DFT results

We ran DD-PBE0 on HSE06 geometries on a native gallium interstitial (Ga_i) in gallium nitride GaN (charge +2, spin 1/2, about C3v symmetry, nucleus: N with 4 Ga at 1.95 to 1.97 Å, 2.73 Å from the atom with the most spin, mean of 3 alike) and found that its isotropic hyperfine parameter A_iso of ¹⁴N is 33.4 MHz, its nitrogen-14 anisotropic hyperfine parameter (A∥ − a)/2 is 3.79 MHz, its ¹⁴N nuclear quadrupole coupling constant is 0.57 MHz and its spin density integrated over the atom's Voronoi cell is 0.080 electrons.